Computed values

compound, space group, case, theory, remark, result
wurtzite GaN, P63mc, "Mg on Ga's site next to a vacancy of Ga, net spin 2 μB at charge -2 and 1 μB at charge -3", r2SCAN, "the pair isn't bound at some charges; such barriers missed their lab check, and real ones can be far lower", Marcus capture barrier (electron capture at charge -2) 0.03 eV; Marcus capture barrier (hole capture at charge -3) 0.94 eV
Si, -, "substitutional aluminum atom next to nickel at an interstitial site, total spin moment of 1 μB in the 0 charge state and 0 μB in the -1 charge state", DD-r2SCAN, "such barriers missed their lab check, and real ones can be far lower", Marcus capture barrier (hole capture at charge -1) 0.63 eV
rutile (TiO₂), -, "palladium dopant on a titanium site, total spin moment of 1 μB in the -1 charge state and 2 μB in the -2 charge state", HISS, "depends on the cell's size; the host also self-traps holes; such barriers missed their lab check, and real ones can be far lower", Marcus capture barrier (hole capture at charge -2) 0.22 eV
monoclinic Ga₂O₃, -, "calcium dopant on a gallium site next to a gallium vacancy, Ga sites with 4 O ligands, mean bond length 1.84 Å, and 4 O ligands, mean bond length 1.84 Å, net spin moment 4 μB when the charge is +2 and 3 μB when it is +1, metastable geometry at charge +1", DD-r2SCAN, "it has rearranged away from the named sites; one charge is never the lowest (negative U); the same atoms are lower as another defect; the spin is unsure; such barriers missed their lab check, and real ones can be far lower", Marcus capture barrier (electron capture at charge +2) 1.16 eV
4H-SiC, -, "sulfur dopant on a carbon site next to a silicon vacancy, hk pair with h on the C sublattice and k on the Si sublattice, net magnetic moment 2 μB when the charge is 0 and 1 μB when it is -1", DD-r2SCAN, "the spin is unsure; such barriers missed their lab check, and real ones can be far lower", Marcus capture barrier (electron capture at charge 0) 0.81 eV; Marcus capture barrier (hole capture at charge -1) 1.77 eV
AlN, -, "silicon dopant on an aluminum site next to a nitrogen vacancy, total spin moment of 0 μB in the 0 charge state and 1 μB in the -1 charge state", DD-r2SCAN, "a lower electronic state was found; such barriers missed their lab check, and real ones can be far lower", Marcus capture barrier (electron capture at charge 0) 0.10 eV
alpha-quartz SiO₂, P3₂21, "carbon dopant on an oxygen site next to potassium at an interstitial site, overall spin moment 2 μB when the defect charge is +1, 1 μB when it is 0, metastable arrangement when it is +1", DD-r2SCAN, "one vibration describes it poorly; the carrier changes its orbital on the way; such barriers missed their lab check, and real ones can be far lower", Marcus capture barrier (electron capture at charge +1) 2.43 eV; Marcus capture barrier (hole capture at charge 0) 0.57 eV